Simulation summary

| Formula | Space group | Theory | Energy of formation [eV/atom] |
|---|---|---|---|
| MgTiCu4 | F-43m | r²SCAN | -0.06 |
| SrMgGa4 | P-6m2 | DFT-LDA | -0.37 |